First-principles data

Formula & Case & Functional & Remark & Result \\
\hline
TiC(001)/P4mm-BaTiO₃(001)/TiC(001) capacitor under short-circuit boundary conditions & 16 cation planes thick, ending in TiO2 below and BaO above, rock-salt TiC strained to fit the film, abrupt single-domain model, polarized toward the top interface & r2SCAN+rVV10 & not checked against measurements; the electrode is strained by up to 8.2% & internal electric field along the film normal (positive along the polarization) -1.2 MV/cm \\
bare NiAl(110) & N atom (bonded to 2 C and Si) of intact adsorbed SiH2(NMe2)2, coverage 1.08 per nm² & r2SCAN ΔSCF on r2SCAN+rVV10 geometries & not checked against measurements & initial-state part of the N 1s shift (relative to N bonded to 2 C and Si in gaseous SiH2(NMe2)2, after adding the adsorbate-free surface's work function) 1.89 eV \\
substitutional N on one Si site 4.4 Å below the Si-terminated C54-TiSi₂(111) surface & off-site relaxation of N, indices for a cell with a < b < c & r2SCAN+rVV10 on rescaled rev-vdW-DF2 geometries & the same calculation in rev-vdW-DF2 missed its lab check on pure metals; the clean surface is partly reconstructed; metastable, as a structure with a displaced host atom lies lower & substitutional impurity formation energy (μ_N set by gaseous NH₃ minus 3/2 H₂, μ_Si by bulk solid Si) 2.61 eV \\
model 3 of the SiO₂/Si(001) interface & O atom (bonded to 2 Si at 1.61 to 1.66 Å with an angle of 133°; 5.2 Å from the defect's centre; 1.6 Å into the amorphous SiO2 from the interface) at a regular Si-Si bond with added F (charge -1; 0.4 Å into the Si from the interface) in a stack & PBEsol ΔSCF on HSE06 geometries & atoms' shifts narrowly missed their lab check; one small model of the interface; the passivant doesn't stay bonded at the defect; the named bond stays whole, and another breaks & O 1s XPS peak shift toward higher binding energy from the average position inside the amorphous SiO₂ before the defect is introduced -1.33 eV; initial-state term of the O 1s XPS chemical shift, measured from the mean peak position within the amorphous SiO₂ layer of the model without the defect -0.56 eV; final-state relaxation component of the oxygen 1s photoemission shift from the average line inside the amorphous SiO₂ before the defect is introduced -0.77 eV \\